ordered Ba₂SiSe₀.₅S₃.₅ (space group P1) by DFT (r2SCAN) -> static k value 13
Y3LuO6 (space group P3m1) by DFT (PBEsol) -> static k value 20